DFT results

1. Al2NP [R3m]: PET-OMat-S (machine-learned potential) average volume per atom 15.2 Å³ per atom
2. rhombohedral Pd2CuSn4 [R-3m], (11-20) in-plane biaxial strain of +2%: GAM average volume per atom 22.8 Å³ per atom